DFT results

With PBE+U, we obtain for LiYMn2F8 in I422 a V/N of 12.3 A^3/atom.